{"formula": "HfZrTi2N4", "sg": "Pmmm", "case": "neutral Zr vacancy, 32-atom cell", "xc": "PBEsol", "mean outward shift of the defect site's first shell of neighbours [Å]": -0.001, "largest shift of a host atom [Å]": 0.096}
{"formula": "WSi2", "case": "thin (110)-oriented layer, thickness ≈ 9 Å", "xc": "PBE", "calculated band gap [eV]": 0.00}